Calculated properties

## amorphous InGaZnO4 cooled from the melt at 3 K/ps, Ga atom (bonded to 4 O at 1.82 to 1.89 Å), quenched, defect-free, sample ID 8
r²SCAN with semicore states results
remark: such values missed their lab check; a learned potential made the glass
quadrupole coupling C_Q of ⁷¹Ga: 19.9 MHz

## amorphous InGaZnO_x (In/Ga/Zn molar ratio 1/2/1), Ga atom (bonded to 4 O; to 5 O without the defect; 2.38 Å from the defect) at an O vacancy (charge 0; the missing O was bonded to 3 Ga; nearest metals Ga at 1.6 Å, Ga at 1.8 Å, Ga at 2.4 Å, Zn at 2.7 Å and Ga at 3.5 Å)
r2SCAN results
remark: such values missed their lab check; a learned potential made the glass; the sign means little, as η is near 1
quadrupole coupling C_Q of ⁷¹Ga: -19.4 MHz
field-gradient asymmetry η: 0.95

## amorphous InGaZnO_x (In/Ga/Zn molar ratio 2/3/1), Ga atom (bonded to 4 O at 1.84 to 1.88 Å), quenched, defect-free, sample ID 2
HSE06 on r²SCAN geometries results
remark: such values missed their lab check; a learned potential made the glass
quadrupole coupling C_Q of ⁷¹Ga: 13.6 MHz

## amorphous InGaZnO_x (In/Ga/Zn molar ratio 2/2/1), Ga atom (bonded to 4 O at 1.82 to 1.92 Å), quenched, defect-free, sample ID 7
HSE06 on r²SCAN geometries results
remark: such values missed their lab check; a learned potential made the glass
quadrupole coupling C_Q of ⁷¹Ga: -27.0 MHz

## amorphous In-Ga mixed oxide with a molar In-to-Ga ratio of 1:2, Ga atom (neighbours O at 1.81, 1.84, 1.86 and 1.91 Å; nearest metal Ga at 2.71 Å; 3.41 Å from the defect) at an O vacancy (charge +2; the missing O was bonded to 1 In and 2 Ga; nearest metals Ga at 2.1 Å, In at 2.1 Å, Ga at 2.2 Å, Ga at 2.6 Å and Ga at 3.4 Å)
r2SCAN results
remark: such values missed their lab check; a learned potential made the glass; includes a lasting rearrangement of the glass
quadrupole coupling C_Q of ⁷¹Ga: 29.5 MHz
field-gradient asymmetry η: 0.29

## amorphous InGaZnO_x (In/Ga/Zn molar ratio 3/1/2), Ga atom (bonded to 5 O; 3.51 Å from the defect) at an O vacancy (charge +2; the missing O was bonded to 1 In, 1 Ga and 2 Zn; nearest metals Zn at 2.6 Å, Zn at 2.9 Å, Ga at 3.1 Å, In at 3.1 Å and In at 3.4 Å)
HSE06 on r²SCAN geometries results
remark: such values missed their lab check; a learned potential made the glass; includes a lasting rearrangement of the glass
quadrupole coupling C_Q of ⁷¹Ga: -24.4 MHz

## amorphous In-Ga mixed oxide with a molar In-to-Ga ratio of 3:1, Ga atom (bonded to 5 O; 2.75 Å from the defect) at an O vacancy (charge +2; the missing O was bonded to 1 In and 2 Ga; nearest metals Ga at 2.1 Å, In at 2.3 Å, Ga at 2.8 Å, In at 3.4 Å and Ga at 3.4 Å)
HSE06 on r²SCAN geometries results
remark: such values missed their lab check; a learned potential made the glass; includes a lasting rearrangement of the glass
quadrupole coupling C_Q of ⁷¹Ga: 32.3 MHz

## amorphous InGaZnO_x (In/Ga/Zn molar ratio 1/3/2), Ga atom (bonded to 4 O; to 6 O without the defect; 2.21 Å from the defect) at an O vacancy holding one H (charge -1; as H on metal; the missing O was bonded to 2 In, 1 Ga and 1 Zn; nearest metals In at 2.0 Å, In at 2.2 Å, Ga at 2.2 Å, Zn at 2.3 Å and Ga at 3.5 Å)
LAK on r²SCAN geometries results
remark: such values missed their lab check; a learned potential made the glass; metals trap two of the electrons, and in HSE06 such forms are almost never as stable as charge +1
quadrupole coupling C_Q of ⁷¹Ga: 31.5 MHz